Formula  Functional  Remark  Result
one substitutional palladium atom on the molybdenum sublattice 2.3 Å beneath the Mo/Si-terminated (110) facet of tetragonal-phase MoSi₂  RPBE on rescaled rev-vdW-DF2 geometries  the same calculation in rev-vdW-DF2 missed its lab check on pure metals  substitution energy (Pd taken from solid Pd, Mo returned to solid Mo) 1.73 eV; segregation energy (from the like site 4.6 Å deep, negative if this site is favored) -0.33 eV
single Ru-for-Ni substitution 1.4 Å under the terminating Al plane of NiAl(100)  BEEF-vdW on rescaled rev-vdW-DF2 geometries  the same calculation in rev-vdW-DF2 missed its lab check on pure metals; the clean slab may be magnetic  substitution energy (Ru taken from solid Ru, Ni returned to ferromagnetic solid Ni) -0.29 eV